Simulation summary

- reaction Ru(C6H6)(chd)* → Ru(cyclo[CH2CHCHCHCHCH])(C6H6)* + H* on Ru(10-11), chd: 1,3-cyclohexadiene: r2SCAN+rVV10//rev-vdW-DF2 (remark: this method puts whole depositions too far uphill; an adsorbate's ring lies on the surface, and has nearly left its metal) Δ$_{r}$E for separately adsorbed species -3.92 eV
- reaction Al(iPr-amd)I2* → Al(iPr-amd)I* + I* on Al/Cu-terminated η2-CuAl(001) (axes b < c < a), iPr-amd: N,N'-diisopropylacetamidinate: RPBE//rev-vdW-DF2 (remark: this method puts whole depositions too far uphill) Δ$_{r}$E for separately adsorbed species -0.15 eV
- β-Si$_{3}$N$_{4}$(10$\bar{1}$0) (clean surface), etch step ClF3(g) → ClF2 (on 2 N) + F (on 1 Si), with the surface's N-Si and N-Si parted (ClF3 breaking its Cl-F bond), 1.32 nm² cell: r2SCAN+rVV10 (remark: not checked against measurements) reaction energy from separated reactants to product -5.61 eV
- the reaction Hf(CH3O)(MeCp)2(CH3)* + H* → Hf(CH3O)(MeCp)2* + CH4* on Hf/N-terminated HfN(100): r2SCAN+rVV10//rev-vdW-DF2 (remark: this method puts whole depositions too far uphill) Δ$_{r}$E for separately adsorbed species 0.22 eV
- CuAl$_{2}$(001) surface reaction CH$_{2}$N* → HCN* + H* (θ phase, Al-terminated slab, 8.2 at./nm² of preadsorbed N), 1.46 nm² cell: r2SCAN+rVV10//rev-vdW-DF2 (remark: not checked against measurements; the surface itself rearranges; the layer rearranges into a higher form than its reference, and a lower one may exist; the layer rearranges into a lower form than its reference; the layer has a lower arrangement that the search missed; the search may have missed a lower arrangement of the layer; may include a further rebuilding of the surface) Δ$_{r}$E for separately adsorbed species 0.56 eV
- ZrF$_{3}$* → ZrF$_{2}$* + F* on D0₂₃-ZrAl$_{3}$(110), Al-terminated: r2SCAN+rVV10//rev-vdW-DF2 (remark: this method puts whole depositions too far uphill) Δ$_{r}$E for separately adsorbed species 0.00 eV
- TiO$_{2}$ (amorphous), reaction Ti-O + HBr → Ti-Br + H-O of one molecule with one Ti-O bond, at one 1.92 Å bond picked for a low transition state, with the attacked Ti bonded to 5 O, and the leaving O to 3 Ti at angles of 101° and 131° to the bond: PBE0-D3(BJ) on r2SCAN+rVV10 geometries (remark: the same calculation in r2SCAN+rVV10 missed its lab check on reaction energies; a learned potential made the glass; other bonds change too; the search is unsure in glasses with a metal; the molecule falls apart with no barrier; the attacked bond doesn't fully break) ΔE$_{rxn}$ (vs. free molecule + empty glass, negative = favourable) -0.05 eV
- the reaction C2H2* → 2 CH* on Ir(100): optB88-vdW//rev-vdW-DF2 (remark: not checked against measurements) Δ$_{r}$E for separately adsorbed species -0.34 eV
- SiI$_{2}$OH* → SiI$_{2}$* + OH* on the Si-terminated (10$\bar{1}$1) surface of hexagonal MoSi$_{2}$: RPBE//rev-vdW-DF2 (remark: not checked against measurements; the surface itself rearranges) Δ$_{r}$E for separately adsorbed species -0.22 eV
- CH$_{3}$CH(a) → CH$_{3}$(a) + CH(a), RuAl(110), Al/Ru termination: optB88-vdW//rev-vdW-DF2 (remark: not checked against measurements) Δ$_{r}$E for separately adsorbed species -0.22 eV
- reaction Ni(EtCp)2* → Ni(cyclo[C(CHCH3)CHCHCHCH])(EtCp)* + H* on Ni/Si-terminated NiSi(111) precovered with 1.3 (EtCp) per nm², 1.54 nm² cell: RPBE//rev-vdW-DF2 (remark: this method puts whole depositions too far uphill) Δ$_{r}$E for separately adsorbed species -0.15 eV
- cyclo[C(O)CHCH$_{2}$CHCHCHCHCH]* → cyclo[C(O)CCH$_{2}$CHCHCHCHCH]* + H* on Rh(100): optB88-vdW//rev-vdW-DF2 (remark: not checked against measurements) Δ$_{r}$E for separately adsorbed species 0.62 eV
- hydroxylated β-Ga$_{2}$O$_{3}$(010) surface (5.8 terminal OH nm⁻², 5.8 bridging OH nm⁻²), reaction O-H* + Ga(NMe2)3 → O-Ga(NMe2)2* + HNMe2 (first ligand exchange), 1.37 nm² cell: r2SCAN+rVV10 (remark: not checked against measurements; a surface atom is also pulled from its site; other bonds change too) overall reaction energy, from separated reactants to separated products -1.75 eV, E$_{des}$ of the gaseous product 0.18 eV
- Ta(110) with 0.8 Br per nm² on its terrace, etch step *TaBr4 + *Br → TaBr5(g) (the Ta is an adatom, and takes Br from the terrace), 1.23 nm² cell: r2SCAN+rVV10 (remark: not checked against measurements; its electronic state is in doubt) reaction energy to the adsorbed product in its lowest form found 0.74 eV, energy cost of releasing the gaseous product from its lowest adsorbed form found 6.75 eV
- Ge(100)-(2×1), with one H on each dimer atom, etch step H(g) → H (on the site's neighbour Ge), with the surface's Ge-Ge parted (the first reaction of H• near the Ge-Ge back bond of (*Ge)2GeH2; once the site has reacted with 1 H2), 1.28 nm² cell: HSE06-D3(BJ)//r2SCAN+rVV10 (remark: not checked against measurements) reaction energy from separated reactants to product -0.81 eV
- silanol-terminated SiO$_{2}$(101) in the α-cristobalite structure, α$_{OH}$ = 4.9 OH/nm² (single silanols only), reaction O-Zr(NEtMe)3* + OH → O-Zr(NEtMe)2(OH)* + NEtMe (ligand's substitution by a radical; following O-H* + Zr(NEtMe)4 → O-Zr(NEtMe)3* + HNEtMe; the grafted Zr is bonded to one O and one OH of the surface), 1.63 nm² cell: HSE06-D3(BJ)//r2SCAN+rVV10 (remark: not checked against measurements) overall reaction energy, from separated reactants to separated products -1.66 eV
- SiBr$_{2}$CH$_{3}$* scission to SiBrCH$_{3}$* + Br* on Si-terminated ZrSi$_{2}$ (021) (axis convention c < a < b): RPBE//rev-vdW-DF2 (remark: not checked against measurements) Δ$_{r}$E for separately adsorbed species -0.67 eV
- the reaction Al(iPr-amd)(CH3)* → Al(CH3)* + iPr-amd* on Co(0001), iPr-amd: N,N'-diisopropylacetamidinate: r2SCAN+rVV10//rev-vdW-DF2 (remark: this method puts whole depositions too far uphill) Δ$_{r}$E for separately adsorbed species 0.10 eV
- F transfer from adsorbed Al(CH$_{3}$CH(CH$_{2}$)CH$_{3}$)2F to the Al-terminated Ni$_{2}$Al$_{3}$(10$\bar{1}$1) surface to leave adsorbed Al(CH$_{3}$CH(CH$_{2}$)CH$_{3}$)2: r2SCAN+rVV10//rev-vdW-DF2 (remark: this method puts whole depositions too far uphill) Δ$_{r}$E for separately adsorbed species 0.09 eV
- otherwise clean GaAs(111)A with the 2×2 reconstruction, reaction C(CH3)3* → H* + CH2C(CH3)2(g) (β-hydride elimination; the group's β H atom goes to a surface As atom that is bonded to its site) at two bonded surface atoms (Ga-C(CH3)3 and bare As), 1.66 nm² cell: HSE06-D3(BJ)//r2SCAN+rVV10 (remark: not checked against measurements) E$_{rxn}$ to fully separated products 1.76 eV, ΔE$_{rxn}$ (adsorbed products, before desorption) 1.33 eV, E$_{des}$ of the gaseous product 0.42 eV
- reaction Mo((CH3)3CNH)((CH3)3CN)(NH2)* → Mo((CH3)3CNH2)((CH3)3CN)(NH)* on Mo/N-terminated β-Mo2N(001): rev-vdW-DF2 (remark: this method puts whole depositions too far uphill; the program warned about an electronic state) Δ$_{r}$E for separately adsorbed species 0.70 eV
- hydroxylated bixbyite Y2O3(111), with 3.1 bridging OH per nm², etch step HF(g) → F (on 1 Y) + H (on 1 O) (HF splitting its H-F bond, starting over Y and O), 1.94 nm² cell: ωB97M-V//r2SCAN+rVV10 (remark: not checked against measurements) reaction energy from the separated reactants to the product -1.94 eV
- reaction Mo((CH3)3CN)2(N(CH3)2)2* + H* → Mo((CH3)3CN)2(N(CH3)2)* + HN(CH3)2* on Si-terminated Mo3Si(110): rev-vdW-DF2 (remark: this method puts whole depositions too far uphill) Δ$_{r}$E for separately adsorbed species -0.86 eV
- LiF(100), ligand transfer F* + HI → I* + HF, which hands I to a top Li atom (originally bonded to 5 F), 1.18 nm² cell: ωB97M-V//r2SCAN+rVV10 (remark: not checked against measurements; the ligand ends on another atom) net reaction energy including product desorption, relative to the separated reactants 0.41 eV
- Zr$_{2}$Al$_{2}$O$_{7}$ (amorphous), reaction Zr-O + H2 → Zr-H + H-O of one molecule with one Zr-O bond, at one 2.12 Å bond picked for a low transition state, with the attacked Zr bonded to 6 O, and the leaving O to 2 Al and 1 Zr at angles of 108° and 130° to the bond: rev-vdW-DF2 on r2SCAN+rVV10 geometries (remark: the same calculation in r2SCAN+rVV10 missed its lab check on reaction energies; a learned potential made the glass; other bonds change too; the search is unsure in glasses with a metal; the attacked bond doesn't fully break) ΔE$_{rxn}$ (vs. free molecule + empty glass, negative = favourable) 1.13 eV
- surface reaction N$_{2}$H$_{4}$(ads) + I(ads) → NH$_{2}$NH(ads) + HI(ads) on Mo(110) bearing 5.3 preadsorbed I per nm², 1.12 nm² cell: r2SCAN+rVV10//rev-vdW-DF2 (remark: not checked against measurements; the layer rearranges into a higher form than its reference, and a lower one may exist) Δ$_{r}$E for separately adsorbed species 0.89 eV
- Na$_{2}$Si$_{2}$O$_{5}$ (amorphous), reaction Na-O + NH3 → Na-NH2 + H-O of one molecule with one Na-O bond, at one 2.2 Å bond picked for a low transition state and for a low product, with the attacked Na bonded to 3 O, and the leaving O to 1 Si and 2 Na at angles of 87° and 145° to the bond: r2SCAN+rVV10 (remark: this method missed its lab check on reaction energies; a learned potential made the glass; other bonds change too; the search is unsure in glasses with a metal; includes a lasting rearrangement of the glass) ΔE$_{rxn}$ (vs. free molecule + empty glass, negative = favourable) 0.24 eV
- Si$_{3}$H$_{8}$* → SiH$_{3}$SiHSiH$_{3}$* + H* elementary reaction on Si-terminated PtSi ((011) facet, axes b < a < c) with an Si precoverage of 15.8 per nm², 1.58 nm² cell: RPBE//rev-vdW-DF2 (remark: not checked against measurements; the surface itself rearranges; the layer rearranges into a lower form than its reference; an adsorbed state may be short-lived; the search may have missed a lower arrangement of the layer) Δ$_{r}$E for separately adsorbed species -1.22 eV
- hydroxylated monoclinic ZrO2(001), with 7.5 bridging OH per nm², reaction O-H* + O-Zr(C5H5)(NMe2)2* → (O)2Zr(C5H5)(NMe2)* + HNMe2 (later ligand exchange; following O-H* + ZrCp(NMe2)3 → O-Zr(C5H5)(NMe2)2* + HNMe2; the grafted Zr is bonded to two O and one OH of the surface), 1.07 nm² cell: rev-vdW-DF2//r2SCAN+rVV10 (remark: not checked against measurements) energy of the separated products relative to the initial state 0.08 eV, reaction energy at the most stable site found, to the separated products 0.01 eV, reaction energy with the products still adsorbed -1.17 eV, desorption energy E$_{des}$ of the gaseous product 1.25 eV
- Zn$_{2}$SiO$_{4}$ (amorphous), reaction Si-O + CH3OH → Si-OCH3 + H-O of one molecule with one Si-O bond, at one 1.62 Å bond picked as typical, with the attacked Si bonded to 4 O, and the leaving O to 1 Si and 2 Zn at angles of 120° and 141° to the bond: r2SCAN+rVV10 (remark: this method missed its lab check on reaction energies; a learned potential made the glass; other bonds change too; the search is unsure in glasses with a metal) ΔE$_{rxn}$ (vs. free molecule + empty glass, negative = favourable) 1.52 eV
- Y$_{2}$Si$_{2}$O$_{7}$ (amorphous), reaction Si-O + HF → Si-F + H-O of one molecule with one Si-O bond, at one 1.58 Å bond picked for a low transition state, with the attacked Si bonded to 4 O, and the leaving O to 1 Si and 2 Y at angles of 99° and 158° to the bond: r2SCAN on r2SCAN+rVV10 geometries (remark: the same calculation in r2SCAN+rVV10 missed its lab check on reaction energies; a learned potential made the glass; other bonds change too; the search is unsure in glasses with a metal; the molecule splits at another bond first; the attacked bond doesn't fully break) ΔE$_{rxn}$ (vs. free molecule + empty glass, negative = favourable) -0.33 eV
- the reaction Ti(C6H6)2* → Ti(C6H6)* + C6H6* on Si-terminated C49-TiSi2(021) (axes a < c < b): r2SCAN+rVV10//rev-vdW-DF2 (remark: this method puts whole depositions too far uphill) Δ$_{r}$E for separately adsorbed species -2.24 eV